Calculated properties

pristine Ir(111), surface Ir atom (bonded to 9 Ir, and to W of the adsorbate; level with the adsorbate-free surface's top heavy atom) beside reacted WCl6 (split into Cl5W (on Ir) and Cl (on Ir)), surface coverage 0.98 nm⁻² by PBEsol ΔSCF on r²SCAN+rVV10 geometries (remark: its lab check passed, but had no case like this; other products may be lower) => Ir 4f7/2 binding energy (referenced to the Fermi level, calibrated to one measured line) 60.55 eV, Ir 4f7/2 core-level shift with respect to the substrate line -0.26 eV